First-principles data

At the PBEsol level, the (100) facet of InN₄Sc₃ (I4/mmm, tetragonal) (6.8 Å thin film) shows a CBM depth below vacuum of 2.74 eV.
According to PBEsol, a neutral S-on-Se antisite (site 1 of 3) in a sheet of Sb4SSe5 (20-atom cell) has a CBM depth below vacuum of 4.97 eV.
At the HSE06 level, the (110) facet of cubic Mg₂Si (6.7 Å thin film) shows a CBM depth below vacuum of 3.97 eV.
At the PBE level, the (100) facet of MgO₃Si (C2/m, monoclinic) (5.2 Å thin film) shows a CBM depth below vacuum of 3.56 eV.
At the HSE06 level, a (110) slab of AlP (ca. 8 Å thick) shows a CBM depth below vacuum of 4.11 eV.
At the HSE06@PBE level, an isolated sheet of GaS₂Tl (P3m1, trigonal) (2-layer slab) (remark: doubtful) shows a CBM depth below vacuum of 5.94 eV.
According to r2SCAN, the (11-20) surface of wurtzite InP (P63mc) (10.4 Å film) has a CBM depth below vacuum of 3.86 eV. Experimentally, InP (F-43m) has an electron affinity of 4.38 eV (p-type).
According to r2SCAN, a sheet of Hf3Se5S has a CBM depth below vacuum of 5.50 eV.
According to HSE06, the (010) facet of AlAsGa₂Sb₂ (Imm2, orthorhombic) (4.3 Å thin film) has a CBM depth below vacuum of 3.60 eV.
According to PBEsol, a (001) slab of IK (ca. 10 Å thick) has a CBM depth below vacuum of 1.70 eV.
At the r2SCAN+D3(BJ) level, the (11-20) facet of Ga₂GeTe (R3m, rhombohedral) (8.3 Å thin film) shows a CBM depth below vacuum of 4.08 eV.
According to HSE06@PBE, a (010) slab of Al₂GaN₃ (≈14-Å-thick layer, film plane {110} in the underlying cubic frame) has a CBM depth below vacuum of 2.94 eV.
According to HSE06@PBE, the (001) facet of Si (16.3 Å film with H-terminated surfaces) has a CBM depth below vacuum of 3.67 eV.
At the PBEsol level, the (11-20) surface of Mg2AsI (P3m1) (4.1 Å film) shows a CBM depth below vacuum of 3.77 eV.
At the RPBE level, an isolated sheet of Mo₂S₃Te shows a CBM depth below vacuum of 3.87 eV.
At the PBEsol+D3(BJ) level, a (11-20) film of Ga2AsSb (about 8 Å thick ({110} on the underlying cubic axes)) shows a CBM depth below vacuum of 3.85 eV.
According to PBEsol, the (001) facet of NaCl-type BrLi (13.8 Å thin film) has a CBM depth below vacuum of 1.67 eV.
At the HSE06@PBE level, the (100) facet of rutile HfO₂ (12.1 Å thin film) shows a CBM depth below vacuum of 3.09 eV. Measurements on HfO2 (phase not stated) find an electron affinity of 2.5 eV.
At the HSE06@PBE level, the (100) facet of AlAsGa₂P₂ (I-4m2, tetragonal) (7.8 Å thin film) shows a CBM depth below vacuum of 3.90 eV.
At the PBE level, the (100) facet of GeSi₅ (Imm2, orthorhombic) (3.9 Å film with H-terminated surfaces) shows a CBM depth below vacuum of 2.82 eV.
At the LDA level, the (11-20) facet of CSi₂ (P3m1, trigonal) (6.4 Å thin film) shows a CBM depth below vacuum of 4.97 eV.
According to PBE+D4, the (11-20) surface of Zn3SSe2 (P3m1) (6.0 Å film) has a CBM depth below vacuum of 3.74 eV.
According to PBE, the (10-10) facet of wurtzite HgS (P6₃mc, hexagonal) (3.7 Å thin film) has a CBM depth below vacuum of 4.59 eV.
At the PBEsol level, the (11-20) facet of wurtzite InSb (4.7 Å thin film) shows a CBM depth below vacuum of 3.53 eV. When InSb (zincblende, F-43m) is measured, the electron affinity is 4.72 eV (300 K).